Calculated properties

r²SCAN predicts that rhombohedral ZrNb₃C₄ in R3̄m has a root-mean-square band velocity at EF of 6.33 10⁵ m/s, an ωp,a of 5.60 eV, a plasma frequency along the b axis of 5.60 eV and a plasma frequency along the c axis of 5.27 eV.
r2SCAN+rVV10 predicts that K2Ni3Se4 in Fddd has a magnetic moment of 0.00 μB/atom.
r2SCAN+U gives monoclinic SrNb₂V₂O₁₁ in Cm a density of 3.86 g cm⁻³ and an energy above the lowest-energy combination of other phases of -2 meV/atom.
r2SCAN+rVV10 gives a (133̄) slab of monoclinic MgZn₂Se₃ in Cc a surface energy of 0.58 J/m^2.
r²SCAN gives a (101) slab of monoclinic Sc₂Ti₂N₃ in C2/m a work function φ of 2.76 eV.
derived from AMSET without the carriers' screening of phonons (r2SCAN's bands fitted to HSE06's, with spin-orbit coupling), and from the phonons' Boltzmann equation (r2SCAN+rVV10) predicts that orthorhombic MgSiN2 in Pna21 has a figure of merit zT at 600 K and optimal hole doping, with κl scaled from its 300 K value of 0.0129.
linear response in r2SCAN predicts that tetragonal NiAl₂ in I4/mmm has an electron-phonon coupling constant of 0.30.
Meep, on r2SCAN+U with the gap of HSE06 gives Cu2NiGeO5 in C2/m an ER of the wire-grid polarizer (WGP) at 248 nm of 8.3 dB and a WGP transmittance at 248 nm of 69 %.
linear response in r2SCAN gives orthorhombic CaCuGa₄ in Cmcm an electron-phonon coupling constant of 0.57.
r2SCAN+rVV10 gives monoclinic Cu₂InTe₃ in Cc a compression modulus of 56 GPa.
r²SCAN gives the (112) surface of NbW2B4 in Immm a work function φ of 4.56 eV.
r2SCAN with the gap of HSE06, with independent particles gives tetragonal Sr₃Ga₂O₆ in I4/mmm a k (film, λ = 193 nm) of 0.29 and a film refractive index at 193 nm of 2.14.